Within r2SCAN meta-GGA, the oxygen self-interstitial neighboring a silicon substitutional on hafnium in monoclinic hafnium oxide (charge 0, on the O site with 4 Hf at 2.14 to 2.25 Å, atom: O with 1 O at 1.44 Å, 1 Si at 1.83 Å and 2 Hf at 2.30 to 2.74 Å, part of the defect) is found to have an O Bader charge q (ground state) of -0.81 e. Within DD-r2SCAN, a germanium substitutional on nitrogen in beta-silicon nitride (on the N site with 3 Si neighbours at a mean 1.74 Å, net spin 1 μB at charge -2 and 0 μB at charge -3) (remark: it has rearranged away from the named sites; one charge is never the lowest (negative U); such values missed their lab check) is found to have a Franck–Condon shift dFC in charge state -2, from the geometry of charge state -3 of 1.78 eV, a mean number of phonons emitted (Huang–Rhys factor) on relaxing in charge state -2 from the charge -3 geometry of 32, an effective mode energy in charge state -2, one-dimensional -2/-3 configuration coordinate of 53 meV, a Franck–Condon shift dFC in charge state -3, from the geometry of charge state -2 of 1.57 eV, a mean number of phonons emitted (Huang–Rhys factor) on relaxing in charge state -3 from the charge -2 geometry of 23 and an effective mode energy in charge state -3, one-dimensional -2/-3 configuration coordinate of 62 meV. Within rev-vdW-DF2, adsorbed COOH on Al/Ir-terminated IrAl(110) is found to have a shortest adsorbate-to-substrate O–Al bond distance of 1.90 Å, a shortest adsorbate-to-substrate C–Ir bond distance of 2.02 Å, a shortest adsorbate-to-substrate C–Al bond distance of 2.50 Å, a max. O-C bond length (adsorbate) of 1.33 Å and an intramolecular O–H bond length of the adsorbed species of 0.98 Å. Within transition-state theory on HSE06-D3(BJ)//r2SCAN+rVV10, the reaction O-H* + Mo(PhEt)2 → O-Mo(PhEt)(PhEt·H)* (Mo(PhEt)2 = bis(ethylbenzene)molybdenum) at a full inhibitor layer of (dimethylamino)trimethylsilane (bound by SiMe3(NMe2) + H* → SiC3H9* + C2H7N; 2.8 per nm²), less one molecule per cell, on amorphous SiO2 with 4.1 OH per 100 Å² of surface (1.45 nm² cell, gas at 10 Pa) (remark: not checked against measurements; a spectator ligand has slipped on or left its metal; from a constrained structure, not a true saddle; one patch of a glass that a learned potential made; the slab has a lower form; with estimated vibrations) is found to have a log10 of the site-normalized net reaction rate in s⁻¹ at 150 °C, with competing channels neglected of -23.6, a log10 of the site-normalized net reaction rate in s⁻¹ at 250 °C, with competing channels neglected of -19.5 and a log10 of the site-normalized net reaction rate in s⁻¹ at 350 °C, with competing channels neglected of -17.7. Within ωB97M-V/SMD//B3LYP-D4 with 12 explicit outer waters, the aqueous [Y(NH3)(H2O)7]³⁺ ion (square antiprismatic, singlet) is found to have a total intrinsic atomic orbital (IAO) charge on the outer waters of 0.68 e. initially bare CoSi2(111), ending in a Si-Co-Si trilayer, after adsorbing 12.8 F per nm² (1.10 nm² cell) was studied in r2SCAN+rVV10 (remark: a rebuilt layer, which a real surface needn't reach), where its mean QTAIM (Bader) atomic charge in the starting surface, surface Si subsequently bonded to 1 added F equals 0.41 e, its q_Si from Bader analysis, averaged over surface Si with 1 bonded added F, after modification equals 1.14 e, its starting mean length of the surviving Si–Co back bonds at surface Si to which 1 added F will be bonded equals 2.264 Å and its mean Si–Co back-bond length after modification, intact back bonds of surface Si bonded to 1 added F equals 2.325 Å. Within r2SCAN+rVV10, tetragonal (P42/nmc) HfO2 with Sc on 6.25% of the cation sites, compensating vacancies on 1.56% of the O sites and uncompensated vacancies on 1.56% of the O sites (stress-free, one quasi-random Hf30Sc2O62 cell) (remark: not checked against measurements; the tetragonal cell is distorted, and is tetragonal only on average) is found to have a Hill average of the bulk modulus, KH of 190 GPa and a shear modulus (Voigt–Reuss–Hill average) of 63 GPa. the gas-phase reaction AlH(CH3)I → AlH(CH3) + I was studied in r2SCAN-D4//PBE0-D3(BJ) (remark: not checked against measurements), where its ΔH_rxn at 298 K equals 348.1 kJ/mol. Chevrel-phase NaMo6Se8 (r2SCAN structure) was studied in r2SCAN + SOC, where its a-axis ρ₀λ figure of merit in the constant-mean-free-path approximation equals 42.9 ×10⁻¹⁶ Ω m², its resistivity–mean free path product for transport along c, constant-λ approximation equals 69.1 ×10⁻¹⁶ Ω m² and its resistivity times electron mean free path (same λ for all states, from the directional mean of the conductivity) equals 49.1 ×10⁻¹⁶ Ω m². Within r2SCAN+rVV10, a lone Ru adatom on Ru(0001) strained biaxially by +3% (remark: this method missed its lab check on metal adatoms) is found to have an adatom binding energy relative to the free atom (negative = bound) of -5.581 eV. Within HSE06 hybrid DFT, interstitial O near the interface of amorphous SiO2 on amorphous InGaZnO4 (1.6 Å into the amorphous SiO2 from interface 2, bonded to 2 O at charge +2, bonded to 2 Si at charge -2) (remark: one site in one model; shallow levels aren't counted; the defect moves or rebonds away from this site) is found to have an equilibrium charge state for EF = E_VBM of a-InGaZnO4 of 0.00 e and a q(EF = E_CBM), a-InGaZnO4 of -2 e. Within harmonic transition-state theory on RPBE//rev-vdW-DF2, the Si2H6(a) + F(a) → SiH3SiH2(a) + HF(a) step at the silicon-terminated (011) plane of the MnP-type phase of RhSi (indexed with b < a < c) (remark: an adsorbate has partly split; the barrier may be far too high, as the path may not begin at the reactant's lowest pose; probably too high; only an estimate, as no saddle converged) is found to have a lg(k_rev/s⁻¹) at 300 °C, site-normalised, unit coverages of 10.0. A Ga atom (bonded to 4 O; 3.51 Å from the defect) at an O vacancy (charge 0; the missing O was bonded to 1 In, 1 Ga and 2 Zn; nearest metals Ga at 1.6 Å, Zn at 1.8 Å, In at 2.2 Å, Zn at 2.6 Å and Ga at 3.5 Å) in reduced-density amorphous InGaZnO4 (ρ = 5.53 g cm⁻³) was studied in HSE06 on r2SCAN geometries (remark: such values missed their lab check; a learned potential made the glass), where its quadrupole interaction constant C_Q of the ⁷¹Ga nucleus equals -7.8 MHz. Within r2SCAN+rVV10, Ca-doped polar orthorhombic HfO2 (Pca2₁) with Ca on 3.12% of cation sites and charge-compensating vacancies on 1.56% of O sites ((111) film at -1% biaxial strain, one quasi-random Hf31CaO63 cell, single domain, axis 1 the long one and 3 along the polarization as counted from fluorite) (remark: not checked against measurements) is found to have an effective piezoelectric coefficient d33,f of a clamped film along the film normal of -2.41 pm/V. Within r2SCAN+rVV10 with HSE06 band edges, the ruthenium interstitial in arsenic triselenide (C2/m) (remark: a lower state may be missing; less sure for a partly filled d or f shell; a charge may not be stable; the guest may have taken a host atom's site; this method missed its lab check) is found to have an E(2+/3+) - E_VBM of 0.05 eV and an E_CBM - E(2+/3+) of 1.01 eV. Within PBE0-D4//rev-vdW-DF2, solid Hf(C8H8F3)2Cl2 (C8H8F3 has SMILES FC(F)(F)CC[c-]1cccc1) (molecular crystal, space group C2/c, 2 formula units per primitive cell, hypothetical packing copied from the Zr analogue) (remark: the same calculation in rev-vdW-DF2 missed its lab check on differences between like compounds) is found to have a static energy of sublimation ΔE_sub, phonons and molecular vibrations excluded of 137.0 kJ/mol, an estimated sublimation enthalpy ΔH_sub at 298 K (static ΔE_sub − 2RT) of 132.0 kJ/mol and a van der Waals (D4) contribution to the static-lattice sublimation energy of 115.5 kJ/mol.